WCl6/H2O thermal ALD process for W on W(110), doses: 10 Pa for 2 s then 100 Pa for 10 s, with 5 s purges by a mean-field microkinetic model on rev-vdW-DF2 (worse than guessing on published processes) (remark: this model missed its lab check; saturation is unsure, as dense layers rebuild the surface; no growth of W, with solid W17O47 favoured; that may be false, as this functional puts deposition too far uphill) → net W GPC at 200 °C 0.00 atoms/nm², net W GPC at 300 °C 0.00 atoms/nm², net W GPC at 400 °C 0.00 atoms/nm²